DFT results

crystal	space group	system	experimental value	method	remark	result
RuNi2Cu2Al5	-	film, in (110) orientation,, ~8 Å thick, indexed on the ordered crystal's axes, outermost Al replaced by Pt	-	optB88-vdW	-	workfunction 5.3 eV
K2AuAgO4	Amm2	-	-	GGA-PBEsol	-	B0 33 GPa
alpha-vanadium pentoxide	Pmmn	substitutional Ge on the vanadium site (Ge_V), 1 of 8 replaced	undoped V2O5 (Pmmn): band gap 2.23 eV	r²SCAN	-	calculated largest spacing between adjacent energy levels near the Fermi level 1.450 eV; calculated energy gap between occupied and unoccupied states 1.450 eV
Ti2BN (100)	Cmcm	7.8-Å-thick slab	-	HSE	-	calculated energy gap 0.0 eV
Sn5Ge2Si5	Pm	-	-	r2SCAN+SOC	-	D(E) averaged from about 0.4 eV below to about 0.4 eV above EF 0.088 states/eV per atom
Ti10NiSnSb4	C2	-	-	optPBE-vdW	-	D(E) averaged from about 0.4 eV below to about 0.4 eV above EF 1.083 states/eV per atom
RuAl2	I4/mmm	-	-	GGA-PBEsol	doubtful: it includes the strain energy of another functional's geometry	formation enthalpy -0.6 eV atom⁻¹
Ag3In2GaSe6	C2	-	-	HSE	-	calculated largest spacing between adjacent energy levels near the Fermi level 1.109 eV; calculated energy gap between occupied and unoccupied states 1.109 eV
CaZrV2O8	I-4m2	Hf substituting for V (site 1 of 2), 1 in 6	-	r²SCAN	-	calculated largest spacing between adjacent energy levels near the Fermi level 3.045 eV; calculated energy gap between occupied and unoccupied states 0.000 eV
Zr4TiPt	Amm2	-	-	EAM (force field)	doubtful: it relaxed to a cell whose proportions differ from the given one's by over 8%	highest Γ-point phonon frequency of the simulation cell 226.7 1/cm; ΔE_mix vs. Cmmm Ti5Pt and Cmmm Zr5Pt -51.56 meV atom⁻¹
Ru3Al2B2	Cmmm	-	-	r²SCAN	-	D(E) averaged from about 0.2 eV below to about 0.2 eV above EF 0.357 states/eV per atom
NaAlSe2	C2/m	-	-	HSE	-	calculated largest spacing between adjacent energy levels near the Fermi level 3.623 eV; calculated energy gap between occupied and unoccupied states 3.623 eV